{"compound": "ZrOTe", "space_group": "P4/nmm", "method": "r2SCAN+rVV10", "interlayer sliding barrier [meV Å⁻²]": 6.40, "interlayer sliding barrier (at the harder gap if there are two) [meV Å⁻²]": 6.40}